r2SCAN meta-GGA predicts that the β-iron sesquioxide(111) surface (on: cation) has an Ead of NH3 on a metal(loid) cation of -0.99 eV.
r²SCAN+rVV10 predicts that the HgSSc3(201) surface (space group Pnma, #62) has a WF of 3.31 eV.
r2SCAN meta-GGA predicts that GeNi7Si16 (space group Fm-3m, #225) has a magnetization M of 0.00 Bohr magnetons per atom.
r²SCAN+U predicts that Fe3Nd3O12Sc2 (space group Ia-3d, #230) has a volume per atom of 13.1 Å³ per atom.